Computed values

Crystal & Symmetry & System & Method & Remark & Result \\
\hline
ordered Mg₀.₅Cd₀.₅Te & #115 & Cu interstitial (Cuᵢ) & r²SCAN+rVV10 & - & volume that one added Cu atom takes up 12.7 Å³; change of the cell's net moment with one Cu atom added 0.00 μB \\
ordered CdTe₀.₂₅Se₀.₇₅ & #215 & Cu interstitial (Cuᵢ) & r²SCAN+rVV10 & - & volume that one added Cu atom takes up 15.5 Å³; change of the cell's net moment with one Cu atom added 0.00 μB \\
ordered Hg₀.₅Cd₀.₅Te & #115 & Cu interstitial (Cuᵢ) & r²SCAN+rVV10 & - & volume that one added Cu atom takes up 16.6 Å³; change of the cell's net moment with one Cu atom added 0.00 μB \\
Y₂(CN₂)₃ & #12 & Cu interstitial (Cuᵢ) & r²SCAN & in a cell of 22 atoms & volume that one added Cu atom takes up 6.2 Å³ \\